First-principles data

When LiMn2Te4 (Fd-3m) is calculated with HSE, the calculated bandgap energy is 0.00 eV. When LiCl (rock-salt, Fm-3m) at ambient pressure is measured, the band gap is 9.5 eV (approximate). We ran r²SCAN on rocksalt lithium chloride (at 12 GPa) (remark: doubtful) and found that its calculated bandgap energy is 7.77 eV. When ordered AlAs0.4Sb0.6 (R3m, No. 160) is calculated with GGA-PBE, the calculated bandgap energy is 0.47 eV. We ran GGA-PBE on Mg5AgAuZn5 intermetallic (Pm, No. 6) (-1% biaxial strain in the (010) plane) and found that its calculated bandgap energy is 0.00 eV. When LaNi3B4O12 (R32) is calculated with DFT-LDA, the calculated bandgap energy is 0.00 eV. We ran HSE06@PBE on GeSiN2O (Cm) (-1.5% uniaxial strain along [010]) and found that its calculated bandgap energy is 5.01 eV. When lithium niobium oxide (Li4NbO4) (I4/m, No. 87) (+1.5% uniaxial strain along [100]) is calculated with GGA-PBE, the calculated bandgap energy is 0.00 eV. When ordered Ge0.125Si0.875 (R3, No. 146) (-0.5% biaxial strain in the (0001) plane) is calculated with r²SCAN, the calculated bandgap energy is 0.00 eV. We ran SCAN on CrNbCN (R3m) and found that its calculated bandgap energy is 0.00 eV. We ran PBE+D4 on Sr2CdAlBi4 intermetallic (I-4m2, No. 119) (-3% biaxial strain in the (001) plane) and found that its calculated bandgap energy is 0.00 eV. When ordered CdS0.5Se0.5 (P3m1, No. 156) (+3% biaxial strain in the (11-20) plane, other dimensions held) is calculated with HSE, the calculated bandgap energy is 1.21 eV. We ran GGA-PBEsol on cadmium manganese telluride (CdMn2Te3) (P3m1, No. 156) (-2% uniaxial strain along [0001]) and found that its calculated bandgap energy is 0.00 eV. We ran PBE0@PBE on MgZn3SSe3 (Pm) (+2% biaxial strain in the (001) plane) and found that its calculated bandgap energy is 3.27 eV. Experimentally, unstrained SiC (3C, F-43m) has a band gap of 2.39 eV. When 3C-carborundum (-3% uniaxial strain along [110]) is calculated with HSE06@PBE, the calculated bandgap energy is 1.97 eV. We ran HSEsol on MoSTe (R3m) (+2.4% biaxial strain in the (0001) plane, other dimensions held) and found that its calculated bandgap energy is 0.76 eV. When CaIn2Si2 (P4mm) (+3% biaxial strain in the (001) plane) is calculated with GGA-PBE, the calculated bandgap energy is 0.00 eV. When tantalum vanadium oxide (Ta3VO10) (Pm, No. 6) (at 12 GPa) is calculated with HSE, the calculated bandgap energy is 2.63 eV. We ran HSEsol on Ba3Bi2O6 (I4/mmm) (on the lattice of Ba3In2O6) and found that its calculated bandgap energy is 1.20 eV. When Cd3MnTe4 (Pmm2) (+1.5% biaxial strain in the (001) plane) is calculated with B3LYP, the calculated bandgap energy is 2.04 eV. When CuAu-ordered Ga0.5Al0.5N is calculated with DFT-LDA, the calculated bandgap energy is 2.86 eV. We ran revPBE on a freestanding sheet of ordered W0.5Mo0.5O3 and found that its calculated bandgap energy is 1.18 eV. When Cs2InSbBr6 (Fm-3m) is calculated with r²SCAN, the calculated bandgap energy is 0.26 eV. When cadmium nickel silicide (CdNi2Si) (P63/mmc, No. 194) is calculated with vdW-DF-cx, the calculated bandgap energy is 0.00 eV. We ran rev-vdW-DF2 on NbMoS4 (P-6m2) (+1.5% uniaxial strain along [11-20]) and found that its calculated bandgap energy is 0.00 eV.